the third transition state in the aqueous cleavage of the In-P bond of In(OH)2(H2O)-PH2 (a cluster model of InP) by HF2⁻, 3 further explicit waters, etchant at 1 mol/L, a path on which the metal first binds the new group; at this point: In-P breaks by ωB97M-V/SMD//B3LYP-D4 -> Wiberg index of the scissile In–P bond to the leaving group 0.11, IAO partial charge of the central In 1.58 e, intrinsic atomic orbital (IAO) charge of the departing phosphorus 0.07 e
TS1 structure for attack of H$_{3}$PO$_{4}$ on InCl$_{2}$(H$_{2}$O)-PH$_{2}$ (a molecular model of InP) leading to In–P cleavage in water, 3 further explicit waters, etchant at 1 mol/L, a path on which the metal first binds the new group; at this point: In-O forms by ωB97M-V/SMD//B3LYP-D4 -> Wiberg index of the scissile In–P bond to the leaving group 0.93, IAO partial charge of the central In 1.07 e, intrinsic atomic orbital (IAO) charge of the departing phosphorus -0.22 e, In-O WBO (bond being formed) 0.14
InP model cluster In(OH)$_{2}$(H$_{2}$O)-PH$_{2}$ at the second intermediate of its indium–phosphorus bond cleavage by HF in aqueous medium, 3 further explicit waters, etchant at 1 mol/L, a path on which the metal first binds the new group; at this point: with the bond whole and a new group other than water on the metal by ωB97M-V/SMD//B3LYP-D4 -> Wiberg index of the scissile In–P bond to the leaving group 0.43, IAO partial charge of the central In 1.49 e, intrinsic atomic orbital (IAO) charge of the departing phosphorus 0.19 e, Wiberg bond order (WBO) of the new indium–fluorine bond 0.41
second transition state in the aqueous oxidation of the In-P bond of InCl2(H2O)-PH2 (a cluster model of InP) by Br2, 3 further explicit waters, etchant at 1 mol/L, multistep oxidation; at this point: In-P breaks by ωB97M-V/SMD//B3LYP-D4 (remark: the vibrations don't confirm a saddle) -> Wiberg index of the scissile In–P bond to the leaving group 0.12, IAO partial charge of the central In 1.32 e, intrinsic atomic orbital (IAO) charge of the departing phosphorus 0.28 e
fourth transition state in the aqueous oxidation of the In-P bond of In(OH)2(H2O)-PH2 (a cluster model of InP) by H2O2 with H3O⁺, 3 further explicit waters, etchant at 1 mol/L, its parts already together, multistep oxidation; at this point: In-P breaks by ωB97M-V/SMD//B3LYP-D4 -> Wiberg index of the scissile In–P bond to the leaving group 0.22, IAO partial charge of the central In 1.56 e, intrinsic atomic orbital (IAO) charge of the departing phosphorus 0.59 e
the third intermediate in the aqueous oxidation of the In-P bond of In(OH)2(H2O)-PH2 (a cluster model of InP) by H2O2, 3 further explicit waters, etchant at 1 mol/L, multistep oxidation; at this point: with the bond whole and a new group other than water on the metal after the oxidant has split by ωB97M-V/SMD//B3LYP-D4 -> Wiberg index of the scissile In–P bond to the leaving group 0.68, IAO partial charge of the central In 1.37 e, intrinsic atomic orbital (IAO) charge of the departing phosphorus 0.84 e
TS2 of the aqueous In(OH)$_{2}$(H$_{2}$O)-PH$_{2}$ + H2O reaction (In–P cleavage, cluster model of InP), 2 further explicit waters, in pure water, hydrolysis; at this point: In-P breaks by ωB97M-V/SMD//B3LYP-D4 -> Wiberg index of the scissile In–P bond to the leaving group 0.13, IAO partial charge of the central In 1.59 e, intrinsic atomic orbital (IAO) charge of the departing phosphorus 0.09 e
second intermediate in the aqueous oxidation of the In-P bond of InCl2(H2O)-PH2 (a cluster model of InP) by H2O2, 3 further explicit waters, etchant at 1 mol/L, multistep oxidation; at this point: with the bond whole and a new group other than water on the metal by ωB97M-V/SMD//B3LYP-D4 -> Wiberg index of the scissile In–P bond to the leaving group 0.47, IAO partial charge of the central In 1.19 e, intrinsic atomic orbital (IAO) charge of the departing phosphorus 0.21 e
second transition state (TS2) in the mechanism by which HCl cleaves the In–P bond of InCl$_{2}$(H$_{2}$O)-PH$_{2}$ (a cluster representing InP) in water, 3 further explicit waters, etchant at 1 mol/L, its parts already together, a path on which the metal first binds the new group; at this point: H transfer by ωB97M-V/SMD//B3LYP-D4 -> Wiberg index of the scissile In–P bond to the leaving group 0.73, IAO partial charge of the central In 1.04 e, intrinsic atomic orbital (IAO) charge of the departing phosphorus 0.04 e
second transition state (TS2) in the mechanism by which HF cleaves the In–P bond of In(OH)$_{2}$(H$_{2}$O)-PH$_{2}$ (a cluster representing InP) in water, no further explicit waters, etchant at 1 mol/L, a path on which the metal first binds the new group; at this point: In-F forms and H transfer by ωB97M-V/SMD//B3LYP-D4 -> Wiberg index of the scissile In–P bond to the leaving group 0.60, IAO partial charge of the central In 1.52 e, intrinsic atomic orbital (IAO) charge of the departing phosphorus 0.26 e, In-F WBO (bond being formed) 0.10
TS1 for aqueous NH$_{3}$-assisted In–P hydrolysis of the InP model cluster In(OH)$_{2}$(H$_{2}$O)-PH$_{2}$, 3 further explicit waters, etchant at 1 mol/L, hydrolysis; at this point: H transfer by ωB97M-V/SMD//B3LYP-D4 -> Wiberg index of the scissile In–P bond to the leaving group 0.59, IAO partial charge of the central In 1.42 e, intrinsic atomic orbital (IAO) charge of the departing phosphorus -0.03 e